Simulation summary

| Compound | Case | Theory | Remark | Result |
|---|---|---|---|---|
| In-Ga-Zn oxide (amorphous, 3:1:1 metal atomic ratio) | mean spectrum of 8 random O atoms, undefected host, quenched structure no. 2, broadening width 1 eV, energies corrected to reproduce the experimental peak in ZnO | r²SCAN with a full core hole | not checked against measurements; a learned potential made the glass | O K-edge XAS peak cross-section (1st of 2 peaks) 0.93 Mb; σ_abs at O K-edge peak 2 of 2 0.69 Mb |
| α-quartz GeO2 | Al substituting for Ge, charge -1, atom: Ge with 4 O at 1.71 to 1.77 Å, 3.1 Å from the defect | r²SCAN | - | QTAIM atomic charge of Ge in the ground state 2.51 e; shift in the QTAIM atomic charge of Ge from its value in the defect-free crystal -0.01 e |
| R3m phase of InGaZnO4 with titanium impurities occupying 6.25% of the gallium lattice sites (7.7×10²⁰ per cm³) | ordered uncharged dopants in a crystal with separate gallium and zinc layers, r2SCAN-optimized lattice of the undoped material, spin-orbit effects ignored | r²SCAN | the same calculation in HSE06 missed its lab check | Fermi level position with respect to the valence band edge (E_F − E_v) 2.784 eV; upward shift of the absorption onset energy 1.044 eV; electron conductivity effective mass 0.404 m0; ω_p (unscreened) 1.62 eV |
| W(110) at a terrace loading of 0.9 F/nm² | etch step *WF3 + *F → WF4(g) (the W is an adatom, and takes F from the terrace), surface area of 1.13 nm² per cell | rev-vdW-DF2//r²SCAN+rVV10 | not checked against measurements | reaction energy to the adsorbed products, before desorption 0.29 eV |